formula	space group	functional	EFG tensor eigenvalue Vzz for Li [×10²¹ V/m²]	asymmetry parameter η of the Li EFG tensor	size of the Li NMR quadrupolar coupling CQ [MHz]	highest-frequency Li NQR line [MHz]	EFG tensor eigenvalue Vzz for Ba [×10²¹ V/m²]	asymmetry parameter η of the Ba EFG tensor
Ba4C2CuLiO10	I-42m	r2SCAN meta-GGA	0.088	0.00	0.085	0.042	3.69	0.23